Crystal, Symmetry, System, Theory, Energy of formation [eV per atom]
Na3CaNi4O8, "C2/m, No. 12", -, r²SCAN, -1.56
Rb2TiMoF6, "Fm-3m, No. 225", -, PBE, -2.31
Bi2GaTe2Br5, "P-1, No. 2", -, r²SCAN+rVV10, -0.68
RbTlTa2O6, "Fm-3m, No. 225", -, HSEsol, -2.50
KRhPtSb2, P4/nmm, -, r²SCAN, -0.49
Fe4BeP, I422, -, r²SCAN, -0.24
LiSiBO4, "I-4, No. 82", -, r²SCAN+D4, -2.80
K2LiCuTe2, P-4m2, -, r²SCAN+rVV10, -0.94
CsTlAlF5, "P-6m2, No. 187", -, r²SCAN, -3.19
FeNi3Al2Si2, "P1, No. 1", -, r²SCAN, -0.49
Gd2CuMnO6, "P21/c, No. 14", -, PBE, -2.36
LuRu3Si2, "P6/mmm, No. 191", non-spin-polarized, r²SCAN, -0.65
silver plumbite (Ag2PbO2), "C2/c, No. 15", -, PBE, -0.53
HfFeAs, "Pnma, No. 62", non-spin-polarized, r²SCAN, -0.58
Cs2KAlP2, "Ibam, No. 72", -, r²SCAN, -0.65
delafossite AgScO2, R-3m, -, r²SCAN, -2.50